## reaction RhCp(CO)2* → RhCp(CO)* + CO* on Rh(211) precovered with 7.9 O per nm², cell cross-section 1.78 nm^2
harmonic transition-state theory on r2SCAN+rVV10//rev-vdW-DF2 results
remark: the same calculation in rev-vdW-DF2 missed its lab check on clean surfaces' barriers; the layer rearranges into a higher form than its reference, and a lower one may exist; an adsorbate's ring lies on the surface, and has nearly left its metal; the barrier may be too high, as the path starts above the reactants' lowest state; the slab's lower magnetic state isn't used; may be too fast, as any rise to the separated fragments isn't counted
log10 of the forward rate constant in s⁻¹ at 200 °C: 6.2
log10 of the forward rate constant in s⁻¹ at 300 °C: 7.4
log10 of the forward rate constant in s⁻¹ at 400 °C: 8.3

## W (Im3̄m), Ir diffusion via vacancies, on the W sublattice, in a pair with one W vacancy
DFT-r2SCAN results
remark: this method missed its lab check on differences between solutes
Q with thermal equilibrium vacancies: 4.67 eV
activation energy for diffusion with a frozen-in vacancy concentration: 1.06 eV

## TiI₂* + H* → TiI* + HI* on Ti₅Si₃(0001) (Si/Ti termination)
RPBE//rev-vdW-DF2 results
remark: this method puts whole depositions too far uphill; the program warned about an electronic state
reaction energy for separately adsorbed reactants and products: 2.87 eV

## gallium nitride (GaN) (P6₃mc), N PKA, wurtzite, PKA bonded to 4 Ga, 192-atom supercell at 0 K, recoil direction [-1 0.57 0.43 0.55], 33° from the direction to a bonded neighbor, impact parameter 1.1 Å with the Ga atom 1.6 Å ahead, single trajectory at a PKA energy of 17.2 eV
HSE06 on r2SCAN geometries results
remark: not checked against measurements
stored energy E_stored of the displacement damage after structural relaxation: 8.05 eV

## alpha-quartz O₂Si (P3₂21), S-on-O substitution complexed with a Zr-on-Si substitution, net magnetization 1 μB (q = -1), 0 μB (q = -2)
DFT-r2SCAN results
remark: it has rearranged away from the named sites; one vibration describes it poorly; such barriers missed their lab check, and real ones can be far lower
classical electron capture barrier at charge -1 from the configuration coordinate diagram: 0.58 eV

## amorphous gallium-zinc oxide (5:1 Ga:Zn), Ga atom (neighbours O at 1.85, 1.88 and 1.90 Å; nearest metal Ga at 3.07 Å; 5.88 Å from the defect) with the most spin in its sphere at an O vacancy (charge +1; the missing O was bonded to 4 Ga; nearest metals Ga at 1.8 Å, Ga at 2.0 Å, Ga at 2.2 Å, Ga at 2.4 Å and Ga at 3.0 Å)
DFT-r2SCAN results
remark: not checked against measurements; a learned potential made the glass; this method's Ga and In couplings were 30 to 70% too small in two measured radicals; the isotropic part lacks core polarization; this form is never the stable one in HSE06
isotropic component of the ⁶⁹Ga hyperfine coupling tensor: 3165 MHz
⁶⁹Ga principal hyperfine coupling (smallest in magnitude): 3094 MHz
intermediate-magnitude principal value of the ⁶⁹Ga hyperfine tensor: 3095 MHz
⁶⁹Ga HFC tensor principal value of greatest magnitude: 3307 MHz

## CH₃NC(CH₃)O* dissociation to CH₃CNCH₃* + O* at the (111) surface of copper
harmonic transition-state theory on RPBE//rev-vdW-DF2 results
log10 of the forward rate constant in s⁻¹ at 200 °C: -9.8
log10 of the forward rate constant in s⁻¹ at 300 °C: -5.9
log10 of the forward rate constant in s⁻¹ at 400 °C: -3.2
300 °C reverse rate constant per site at unit coverages, log10(k/s⁻¹): 7.4

## substitutional I impurity at a lattice site 4.4 Å beneath the (101̄1) surface of Ru
rev-vdW-DF2 results
signed vertical distance of I above the clean slab's top atoms: -4.34 Å
deviation of the iodine atom from the regular lattice position: 0.04 Å
distance between I and the closest Ru atom: 2.70 Å
net charge on iodine (Bader partitioning): 0.14 e
maximum host-atom displacement Δr_max: 0.16 Å

## TiSi₂(001) (Strukturbericht C54, clean surface), surface Si atom (bonded to 4 Ti and Si, and to Ti of the adsorbate; level with the adsorbate-free surface's top heavy atom; one of 2 alike) beside intact adsorbed Ti(OiPr)4, coverage = 0.64/nm2
r2SCAN+rVV10 results
remark: the thin slab distorts; the surface is metastable, as it has a lower form
d_min(Si–Ti): 2.53 Å
d_max(Si–Ti): 2.79 Å
internuclear distance of the silicon-silicon bond: 2.53 Å
d(Si–Ti_ads): 2.67 Å

## tantalum nitride (Ta₅N₆) (P6₃/mcm), Mg-on-Ta substitution, most stable of the symmetry-inequivalent sites
optB86b-vdW on r2SCAN geometries results
remark: not checked against measurements
Mg impurity formation energy, referenced to bulk Mg and bulk Ta: -1.13 eV

## interstitial hydrogen near the interface between amorphous HfO₂ and the underlying amorphous Al₂O₃, 1.1 Å deep in the amorphous Al₂O₃ measured from interface #1, number of bonds: 1 to O for charge +1 e, 1 to Al and 1 to Hf for charge -1 e
DFT-HSE06 results
remark: one site in one model; this method missed its lab check
a_iso (1H, atom with the most spin, q = 0): 1338.4 MHz

## bixbyite O₃Y₂, Al-on-Y substitution complexed with an Al-on-Y substitution, charge -1, spin 1/2, on the Y site with 6 O at a mean 2.28 Å and the Y site with 6 O at a mean 2.28 Å, about C1 symmetry, nucleus: O with 4 Y at 2.23 to 2.35 Å, 4.47 Å from the atom with the most spin
r2SCAN on HSE06 geometries results
eQV_zz/h at the ¹⁷O nucleus: -1.10 MHz
net unpaired spin inside the atomic Voronoi polyhedron: 0.065 electrons

## clean Ni(111), ordered monolayer of the alcohol C10H5F17O (R-OH → RO* + ½ H2, R = 1H,1H,2H,2H-perfluorodecyl), areal density 2.4 nm⁻², 1-molecule supercell
r2SCAN+rVV10 on rev-vdW-DF2 geometries results
remark: this kind of calculation missed its lab check; such changes were mostly too negative
change in work function after coating (Δφ): -0.58 eV

## gas-phase dissociative ionization e⁻ + Ta(NMe2) → Ta + NMe2⁺ (rearranged) + 2 e⁻
r2SCAN-D4//ωB97X-D3(BJ) results
remark: not checked against measurements; an atom's spin-orbit lowering may be too small
thermochemical reaction threshold ΔE(0 K): 9.69 eV

## hydroxyl-covered monoclinic ZrO₂(001) with 7.5 bridged OH groups per nm², band of the antisymmetric Zr-O stretch of O bonded to Hf and two Zr (mixed with the skeletal bend at Hf bonded to three Cl and three O; one mode per cell) at the reacting site after the step O-H* + HfCl4 → O-HfCl3* + HCl, supercell cross-section 1.1 nm²
rev-vdW-DF2 results
remark: such values missed their lab check in r2SCAN+rVV10; the product may have lower forms; less sure, as it couples to atoms that were held
ν̃_harm: 552 cm^-1

## amorphous La2Si2O7, reaction La-O + CH3OH → La-OCH3 + H-O of one molecule with one La-O bond, at one 2.16 Å bond picked for a low transition state and for a low product, with the attacked La bonded to 6 O, and the leaving O to 3 La at angles of 127° and 138° to the bond, at the transition state
r2SCAN+rVV10 results
remark: a learned potential made the glass; other bonds change too; the attacked bond doesn't fully break
imaginary wavenumber ν̃‡ with the spectator glass atoms fixed: 906 cm^-1
distance between the attacked La and the leaving O: 2.34 Å
distance from the molecule-derived O to the attacked La site: 2.47 Å
internuclear distance r from the transferred H to the O of the attacking molecule: 1.20 Å
interatomic distance between the departing O and the migrating H: 1.28 Å

## amorphous In-Ga oxide (In:Ga = 1:5), In atom (neighbours O at 2.15, 2.16, 2.16 and 2.23 Å; H at 1.68 Å; nearest metal Ga at 2.87 Å; 1.68 Å from the defect) at an O vacancy holding one H (charge -1; as H on metal; the missing O was bonded to 1 In and 2 Ga; nearest metals Ga at 1.4 Å, Ga at 1.6 Å, In at 2.4 Å, Ga at 2.9 Å and Ga at 3.4 Å)
DFT-r2SCAN results
remark: such values missed their lab check, which had only other elements; a learned potential made the glass; metals trap two of the electrons, and in HSE06 such forms are almost never as stable as charge +1
QCC C_Q for In-115: -384 MHz
η_Q: 0.28

## polar o-phase (Pca21) HfO₂ (001) film with 6 layers of metal ions and vacuum on both sides, polar c axis, -3% in-plane biaxial strain, 1 OH⁻ on the P+ face and 1 H⁺ on the P− face per 25 Å²
r2SCAN+rVV10 results
remark: not checked against measurements; rough, as the bare film leaves this phase
formation energy per pair of surface charges from the clean film and H₂O (negative when energetically favoured): -0.548 eV

## a single Al adatom on Al(111) with Cr in a quarter of its top layer
transition-state theory on r2SCAN+rVV10 with PBEsol's prefactor results
remark: not checked against measurements; the added element's arrangement is assumed; only a scale, as the barrier is under 3 kT
rate constant k_hop(250 °C) per path, easiest direction: 5.1e+10 s⁻¹
rate constant k_hop(400 °C) per path, easiest direction: 9.7e+10 s⁻¹

## IrO2 (P42/mnm), Ge on O's site, rich limits set by the pure elements or spontaneous vacancies, ignoring other compounds
RPBE on r2SCAN geometries results
remark: not checked against measurements
heat of solution of bulk germanium at the Ir-rich limit: 3.78 eV
heat of solution of bulk germanium at the O-rich limit: 4.69 eV

## single-layer MoS₂ with 1 of every 16 top-layer S atoms removed, etch step CH3Cl(g) → CH3 (near the surface, with no covalent bond to it) + Cl (on 3 Mo) (CH3Cl breaking its C-Cl bond), supercell cross-section 1.40 nm²
HSE06-D3(BJ)//r2SCAN+rVV10 results
remark: not checked against measurements
ΔE‡ relative to the adsorbed reactants: 0.78 eV
relative TS energy (separated reactants = 0): 0.41 eV
reverse barrier height: 0.36 eV
overall energy barrier (largest rise from any state to a later one): 0.78 eV

## bare NiSi(010), in the setting Pnma, whose b is the shortest axis, N atom (bonded to 2 C and Hf, and to Ni of the surface) of intact adsorbed HfCp(NMe2)3, coverage 0.44 per nm²
r2SCAN+rVV10 results
remark: the thin slab distorts; the surface is metastable, as it has a lower form
d_N-C: 1.47 Å
d_N-Hf: 2.12 Å
length of the N-Ni bond to the substrate: 2.08 Å
z coordinate relative to the highest non-hydrogen atom of the slab without adsorbate: 2.4 Å

## B3-type AlN with cation-site occupancies of 25% Sr and 25% Ge, zero external stress, random alloy modelled by one Al₂₄Sr₁₂Ge₁₂N₄₈ SQS
DFT-r2SCAN results
remark: not checked against measurements
lattice parameter a: 4.683 Å

## titanium carbide (TiC) (Fm3̄m), Ga diffusion via vacancies, on the C sublattice, in a pair with one C vacancy
DFT-r2SCAN results
Q_B(Ga, TS) from Bader charge analysis: -0.33 e
magnetic moment of Ga at the transition state: 0 μB
saddle-point relaxation volume: 17.8 Å3
shortest Ga–C separation in the transition-state geometry: 2.00 Å
shortest Ga–Ti separation in the transition-state geometry: 2.37 Å